compound; system; method; remark; result
aqueous oxidation of the Si-H bond of SiH₂(SiH₃)-H (a cluster model of silicon) by H₂O₂ with NH₃; 3 further explicit waters, etchant at 1 mol/L, its parts already together, multistep oxidation; ωB97M-V/SMD//B3LYP-D4; this method missed its lab check; "free energy of the pre-reaction complex with respect to the isolated reactants at 25 °C 28.3 kJ mol⁻¹; Gibbs free energy of the first transition state (Si-O bond formation) relative to the separated reactants at 25 °C 63.7 kJ mol⁻¹; free energy ΔG of the reaction intermediate referenced to infinitely separated reactants (adduct, 25 °C) 57.7 kJ mol⁻¹; G(TS2) − G(separated reactants) at 25 °C (TS2: H–O formation, Si–H and O–O cleavage) 112.7 kJ mol⁻¹; ΔG of the product complex vs. separated reactants (25 °C) -388.0 kJ mol⁻¹"
reaction of adsorbed hfac with adsorbed O to give CF₃C(O)CC(CF₃)O* and OH* on Rh(100); hfac: hexafluoroacetylacetonate; optB88-vdW//rev-vdW-DF2; not checked against measurements; ΔE of reaction with adsorbates at infinite separation -0.24 eV